Computed values

At the r2SCAN on HSE06 geometries level, a Sc$_\text{Mg}$-Sc$_\text{Mg}$ pair in magnesium oxide (Fm$\bar{3}$m, #225) (charge 0, spin 1, about D2h symmetry, nucleus: Mg with 6 O at 2.08 to 2.15 Å, 2.95 Å from the atom with the most spin, mean of 4 alike) (remark: the isotropic part lacks core polarization) shows a ²⁵Mg isotropic hyperfine coupling constant of 0.01 MHz and an axial component b of the ²⁵Mg hyperfine tensor (A$_∥$ = A$_{iso}$ + 2b) of -0.23 MHz.